DFT results

HSE06 on r2SCAN geometries predicts that an O atom (bonded to 1 In, 1 Ga and 2 Zn; 3.63 Å from the defect) at an O vacancy (charge 0; the missing O was bonded to 1 In and 3 Zn; nearest metals In at 1.4 Å, Zn at 1.7 Å, Zn at 2.1 Å, Zn at 2.4 Å and Ga at 3.7 Å) in a-InGaZnO₄ obtained at a quenching rate of 270 K ps⁻¹ (remark: such values missed their lab check; a learned potential made the glass) has a quadrupole coupling C_Q of ¹⁷O of -3.36 MHz.